crystal; case; functional; remark; transition level above valence band of monolayer WS2 (+1/-1) [eV]
O dangling bond with a single Hf back neighbor near the interface of an amorphous HfO2 film on monolayer WS2; in the amorphous HfO2, 2.0 Å away from interface 1; HSE06+D3(BJ); "one site in one model; this method missed its lab check"; 0.44